Calculated properties

ωB97M-V/SMD//B3LYP-D4 run on the first transition state in the aqueous cleavage of the Si-N bond of SiF3-NHSiH3 (a cluster model of silicon nitride) by two HF, 3 further explicit waters, etchant at 1 mol/L, its parts already together, associative path; at this point: Si-F forms and H transfer finished: Si-N Wiberg bond order (bond to the leaving group) = 0.85, intrinsic atomic orbital charge on the central Si = 2.05 e, intrinsic atomic orbital charge on the leaving N = -1.21 e, Si-F Wiberg bond order (forming bond) = 0.09
ωB97M-V/SMD//B3LYP-D4 run on third transition state in the aqueous cleavage of the Si-N bond of Si(OSi(OH)3)(OH)2-NHSiH3 (a cluster model of nitride with silica on it) by F⁻, 3 further explicit waters, etchant at 1 mol/L, associative path; at this point: Si-N breaks finished: Si-N Wiberg bond order (bond to the leaving group) = 0.20, intrinsic atomic orbital charge on the central Si = 1.93 e, intrinsic atomic orbital charge on the leaving N = -0.98 e
ωB97M-V/SMD//B3LYP-D4 run on third transition state in the aqueous cleavage of the Si-N bond of Si(CH3)2(NH2)-NHSiH3 (a cluster model of SiCN) by acid hydrolysis with H3O⁺, 3 further explicit waters, etchant at 1 mol/L, associative path; at this point: Si-N breaks finished: Si-N Wiberg bond order (bond to the leaving group) = 0.06, intrinsic atomic orbital charge on the central Si = 1.66 e, intrinsic atomic orbital charge on the leaving N = -1.02 e
ωB97M-V/SMD//B3LYP-D4 run on second intermediate that forms as HCl cleaves the Si–N bond of an aqueous Si(NH₂)₂F-NHSiH₃ cluster representing silicon nitride, 3 further explicit waters, etchant at 1 mol/L, its parts already together, associative path; at this point: adduct finished: Si-N Wiberg bond order (bond to the leaving group) = 0.78, intrinsic atomic orbital charge on the central Si = 1.81 e, intrinsic atomic orbital charge on the leaving N = -1.18 e, Si-O Wiberg bond order (new bond) = 0.64
ωB97M-V/SMD//B3LYP-D4 run on fourth transition state in the aqueous cleavage of the Si-N bond of SiF3-NHSiH3 (a cluster model of silicon nitride) by water (helped by F⁻), 3 further explicit waters, etchant at 1 mol/L, associative path; at this point: Si-F breaks finished: Si-N Wiberg bond order (bond to the leaving group) = 0.45, intrinsic atomic orbital charge on the central Si = 1.97 e, intrinsic atomic orbital charge on the leaving N = -0.95 e
ωB97M-V/SMD//B3LYP-D4 run on third transition state in the aqueous cleavage of the Si-N bond of SiH(OH)2-NHSiH3 (a cluster model of silicon nitride) by F⁻, 3 further explicit waters, etchant at 1 mol/L, associative path; at this point: Si-N breaks and H transfer finished: Si-N Wiberg bond order (bond to the leaving group) = 0.16, intrinsic atomic orbital charge on the central Si = 1.69 e, intrinsic atomic orbital charge on the leaving N = -1.00 e
ωB97M-V/SMD//B3LYP-D4 run on fifth transition state in the aqueous cleavage of the Si-N bond of Si(NH2)F2-N(SiH3)2 (a cluster model of silicon nitride) by water, 3 further explicit waters, in pure water, associative path; at this point: Si-N breaks finished: Si-N Wiberg bond order (bond to the leaving group) = 0.20, intrinsic atomic orbital charge on the central Si = 1.90 e, intrinsic atomic orbital charge on the leaving N = -1.13 e
ωB97M-V/SMD//B3LYP-D4 run on fifth transition state in the aqueous cleavage of the Si-N bond of SiF3-NHSiH3 (a cluster model of silicon nitride) by water (helped by NH3), 3 further explicit waters, etchant at 1 mol/L, associative path; at this point: Si-N breaks finished: Si-N Wiberg bond order (bond to the leaving group) = 0.24, intrinsic atomic orbital charge on the central Si = 1.99 e, intrinsic atomic orbital charge on the leaving N = -0.97 e
ωB97M-V/SMD//B3LYP-D4 run on second intermediate that forms as HF cleaves the Si–N bond of an aqueous Si(NH₂)₂F-NHSiH₃ cluster representing silicon nitride, 1 further explicit water, etchant at 1 mol/L, associative path; at this point: adduct finished: Si-N Wiberg bond order (bond to the leaving group) = 0.38, intrinsic atomic orbital charge on the central Si = 1.86 e, intrinsic atomic orbital charge on the leaving N = -0.94 e
ωB97M-V/SMD//B3LYP-D4 run on the first transition state in the aqueous cleavage of the Si-N bond of Si(NH2)3-N(SiH3)2 (a cluster model of silicon nitride) by water (helped by F⁻), 3 further explicit waters, etchant at 1 mol/L, associative path; at this point: Si-O forms and 2 H transfers finished: Si-N Wiberg bond order (bond to the leaving group) = 0.65, intrinsic atomic orbital charge on the central Si = 1.69 e, intrinsic atomic orbital charge on the leaving N = -1.33 e, Si-O Wiberg bond order (forming bond) = 0.44
ωB97M-V/SMD//B3LYP-D4 run on transition state of the first step of aqueous silicon–nitrogen bond cleavage by NH₂O⁻ in the silicon nitride model compound Si(NH₂)₃–N(SiH₃)₂, 3 further explicit waters, etchant at 1 mol/L, associative path; at this point: Si-O forms finished: Si-N Wiberg bond order (bond to the leaving group) = 0.68, intrinsic atomic orbital charge on the central Si = 1.72 e, intrinsic atomic orbital charge on the leaving N = -1.33 e, Si-O Wiberg bond order (forming bond) = 0.11
ωB97M-V/SMD//B3LYP-D4 run on the third intermediate in the aqueous cleavage of the Si-N bond of Si(NH2)2F-NHSiH3 (a cluster model of silicon nitride) by water (helped by H2PO4⁻), 3 further explicit waters, etchant at 1 mol/L, associative path; at this point: adduct finished: Si-N Wiberg bond order (bond to the leaving group) = 0.71, intrinsic atomic orbital charge on the central Si = 1.81 e, intrinsic atomic orbital charge on the leaving N = -1.16 e, Si-O Wiberg bond order (new bond) = 0.71
ωB97M-V/SMD//B3LYP-D4 run on second intermediate species formed when an aqueous HF₂⁻ ion breaks the silicon–nitrogen bond of the SiBN model compound Si(NH₂)₃-NHBH₂, 3 further explicit waters, etchant at 1 mol/L, associative path; at this point: adduct finished: Si-N Wiberg bond order (bond to the leaving group) = 0.59, intrinsic atomic orbital charge on the central Si = 1.74 e, intrinsic atomic orbital charge on the leaving N = -0.92 e, Si-F Wiberg bond order (new bond) = 0.32
ωB97M-V/SMD//B3LYP-D4 run on the second transition state in the aqueous cleavage of the Si-N bond of SiF3-NHSiH3 (a cluster model of silicon nitride) by water (helped by F⁻), 3 further explicit waters, etchant at 1 mol/L, associative path; at this point: Si-O forms finished: Si-N Wiberg bond order (bond to the leaving group) = 0.73, intrinsic atomic orbital charge on the central Si = 1.97 e, intrinsic atomic orbital charge on the leaving N = -1.20 e, Si-O Wiberg bond order (forming bond) = 0.12
ωB97M-V/SMD//B3LYP-D4 run on first transition state in SiCN hydrolysis in liquid water, modeled as Si-N bond breaking in the Si(NH₂)₃-NHCH₃ cluster, 3 further explicit waters, in pure water, associative path; at this point: Si-O forms finished: Si-N Wiberg bond order (bond to the leaving group) = 0.50, intrinsic atomic orbital charge on the central Si = 1.73 e, intrinsic atomic orbital charge on the leaving N = -0.62 e, Si-O Wiberg bond order (forming bond) = 0.15
ωB97M-V/SMD//B3LYP-D4 run on fourth transition state in the aqueous cleavage of the Si-N bond of Si(NHSiH3)2F-NHSiH3 (a cluster model of silicon nitride) by HF with H3PO4, 3 further explicit waters, etchant at 1 mol/L, its parts already together, associative path; at this point: 2 H transfers finished: Si-N Wiberg bond order (bond to the leaving group) = 0.47, intrinsic atomic orbital charge on the central Si = 1.80 e, intrinsic atomic orbital charge on the leaving N = -0.93 e
ωB97M-V/SMD//B3LYP-D4 run on second intermediate that forms as HF cleaves the Si–N bond of an aqueous Si(NH₂)F₂-NHSiH₃ cluster representing silicon nitride, 3 further explicit waters, etchant at 1 mol/L, associative path; at this point: adduct finished: Si-N Wiberg bond order (bond to the leaving group) = 0.67, intrinsic atomic orbital charge on the central Si = 1.91 e, intrinsic atomic orbital charge on the leaving N = -1.21 e, Si-O Wiberg bond order (new bond) = 0.40
ωB97M-V/SMD//B3LYP-D4 run on the first intermediate in the aqueous cleavage of the Si-N bond of Si(OH)F2-NHSiH3 (a cluster model of silicon nitride) by HF2⁻, 3 further explicit waters, etchant at 1 mol/L, associative path; at this point: adduct finished: Si-N Wiberg bond order (bond to the leaving group) = 0.71, intrinsic atomic orbital charge on the central Si = 1.95 e, intrinsic atomic orbital charge on the leaving N = -1.18 e
ωB97M-V/SMD//B3LYP-D4 run on the third intermediate in the aqueous cleavage of the Si-N bond of Si(NH2)2(OH)-N(SiH3)2 (a cluster model of silicon nitride) by HF, 3 further explicit waters, etchant at 1 mol/L, associative path; at this point: adduct finished: Si-N Wiberg bond order (bond to the leaving group) = 0.59, intrinsic atomic orbital charge on the central Si = 1.79 e, intrinsic atomic orbital charge on the leaving N = -1.32 e, Si-F Wiberg bond order (new bond) = 0.47
ωB97M-V/SMD//B3LYP-D4 run on fourth transition state in the aqueous cleavage of the Si-N bond of SiH2(NH2)-NHSiH3 (a cluster model of hydrogen-rich nitride or polysilazane) by HF with H3O⁺, 3 further explicit waters, etchant at 1 mol/L, its parts already together, associative path; at this point: H transfer finished: Si-N Wiberg bond order (bond to the leaving group) = 0.39, intrinsic atomic orbital charge on the central Si = 1.32 e, intrinsic atomic orbital charge on the leaving N = -0.94 e
ωB97M-V/SMD//B3LYP-D4 run on TS3 of the aqueous SiF₃-NHSi(OH)₃ + HF reaction (Si–N cleavage, cluster model of SiN_x), 3 further explicit waters, etchant at 1 mol/L, associative path; at this point: Si-O forms finished: Si-N Wiberg bond order (bond to the leaving group) = 0.46, intrinsic atomic orbital charge on the central Si = 2.05 e, intrinsic atomic orbital charge on the leaving N = -0.97 e, Si-O Wiberg bond order (forming bond) = 0.06
ωB97M-V/SMD//B3LYP-D4 run on intermediate in the aqueous cleavage of the Si-N bond of Si(OSiH3)2(OH)-NHSiH3 (a cluster model of silicon oxynitride) by HF with H3O⁺, 3 further explicit waters, etchant at 1 mol/L, its parts already together, associative path; at this point: adduct finished: Si-N Wiberg bond order (bond to the leaving group) = 0.43, intrinsic atomic orbital charge on the central Si = 1.90 e, intrinsic atomic orbital charge on the leaving N = -0.93 e, Si-F Wiberg bond order (new bond) = 0.51
ωB97M-V/SMD//B3LYP-D4 run on first intermediate in the aqueous cleavage of the Si-N bond of Si(NH2)(OH)2-NHSiH3 (a cluster model of silicon nitride) by F⁻, 3 further explicit waters, etchant at 1 mol/L, associative path; at this point: adduct finished: Si-N Wiberg bond order (bond to the leaving group) = 0.73, intrinsic atomic orbital charge on the central Si = 1.82 e, intrinsic atomic orbital charge on the leaving N = -1.19 e, Si-F Wiberg bond order (new bond) = 0.42
ωB97M-V/SMD//B3LYP-D4 run on third transition state in the aqueous cleavage of the Si-N bond of Si(OH)3-N(SiH3)2 (a cluster model of silicon nitride) by water (helped by ethylenediamine), 3 further explicit waters, etchant at 1 mol/L, associative path; at this point: Si-N breaks and H transfer finished: Si-N Wiberg bond order (bond to the leaving group) = 0.22, intrinsic atomic orbital charge on the central Si = 1.87 e, intrinsic atomic orbital charge on the leaving N = -1.15 e
ωB97M-V/SMD//B3LYP-D4 run on eighth transition state in the aqueous cleavage of the Si-N bond of Si(NHSiH3)2F-NHSiH3 (a cluster model of silicon nitride) by water (helped by H3PO4), 3 further explicit waters, etchant at 1 mol/L, associative path; at this point: Si-N breaks finished: Si-N Wiberg bond order (bond to the leaving group) = 0.16, intrinsic atomic orbital charge on the central Si = 1.85 e, intrinsic atomic orbital charge on the leaving N = -0.99 e
ωB97M-V/SMD//B3LYP-D4 run on fourth intermediate in the aqueous cleavage of the Si-N bond of Si(NH2)2F-NHSiH3 (a cluster model of silicon nitride) by HF2⁻, 1 further explicit water, etchant at 1 mol/L, associative path; at this point: adduct finished: Si-N Wiberg bond order (bond to the leaving group) = 0.42, intrinsic atomic orbital charge on the central Si = 1.87 e, intrinsic atomic orbital charge on the leaving N = -0.97 e
ωB97M-V/SMD//B3LYP-D4 run on the first intermediate in the aqueous cleavage of the Si-N bond of Si(NH2)2F-NH2 (a cluster model of silicon nitride) by water, 3 further explicit waters, in pure water, associative path; at this point: adduct finished: Si-N Wiberg bond order (bond to the leaving group) = 0.73, intrinsic atomic orbital charge on the central Si = 1.81 e, intrinsic atomic orbital charge on the leaving N = -1.01 e, Si-O Wiberg bond order (new bond) = 0.29
ωB97M-V/SMD//B3LYP-D4 run on fourth transition state in the aqueous cleavage of the Si-N bond of Si(NH2)2(OH)-NHSiH3 (a cluster model of silicon nitride) by water (helped by acetic acid), 3 further explicit waters, etchant at 1 mol/L, associative path; at this point: Si-O forms finished: Si-N Wiberg bond order (bond to the leaving group) = 0.71, intrinsic atomic orbital charge on the central Si = 1.77 e, intrinsic atomic orbital charge on the leaving N = -1.20 e, Si-O Wiberg bond order (forming bond) = 0.19
ωB97M-V/SMD//B3LYP-D4 run on the second transition state in the aqueous cleavage of the Si-N bond of SiF3-NHSiH3 (a cluster model of silicon nitride) by HF with H3O⁺, 3 further explicit waters, etchant at 1 mol/L, its parts already together, associative path; at this point: H transfer finished: Si-N Wiberg bond order (bond to the leaving group) = 0.64, intrinsic atomic orbital charge on the central Si = 2.03 e, intrinsic atomic orbital charge on the leaving N = -1.09 e
ωB97M-V/SMD//B3LYP-D4 run on third intermediate in the aqueous cleavage of the Si-N bond of Si(NHSiH3)(OSiH3)(OH)-NHSiH3 (a cluster model of silicon oxynitride) by HF2⁻, 3 further explicit waters, etchant at 1 mol/L, associative path; at this point: adduct finished: Si-N Wiberg bond order (bond to the leaving group) = 0.41, intrinsic atomic orbital charge on the central Si = 1.83 e, intrinsic atomic orbital charge on the leaving N = -0.95 e, Si-F Wiberg bond order (new bond) = 0.47
ωB97M-V/SMD//B3LYP-D4 run on first transition state in the aqueous cleavage of the Si-N bond of Si(OSiH3)2(NH2)-NHSiH3 (a cluster model of silicon oxynitride) by water, 3 further explicit waters, in pure water, associative path; at this point: Si-O forms and 3 H transfers finished: Si-N Wiberg bond order (bond to the leaving group) = 0.76, intrinsic atomic orbital charge on the central Si = 1.77 e, intrinsic atomic orbital charge on the leaving N = -1.17 e, Si-O Wiberg bond order (forming bond) = 0.48
ωB97M-V/SMD//B3LYP-D4 run on third transition state in the aqueous cleavage of the Si-N bond of SiF3-N(SiH3)2 (a cluster model of silicon nitride) by H3PO4 with H3O⁺, 3 further explicit waters, etchant at 1 mol/L, its parts already together, associative path; at this point: Si-N breaks finished: Si-N Wiberg bond order (bond to the leaving group) = 0.14, intrinsic atomic orbital charge on the central Si = 2.10 e, intrinsic atomic orbital charge on the leaving N = -1.16 e